Computed values

crystal & case & functional & remark & electron affinity (from the bulk band edge, mean of both faces) [eV] \\
\hline
substrate-free ZrO₂ film 6 cation layers thick, cut parallel to the (100) plane of the antipolar Pbca crystal & indexed on a 10.1 × 5.3 × 5.1 Å cell, with 3 H2O taken up on each face per 27 Å² cell & HSE06 on r2SCAN+rVV10 geometries & not checked against measurements; some molecules are loosely bound and turn easily; sensitive to the arrangement of H; the k-mesh can miss a band edge & 1.82 \\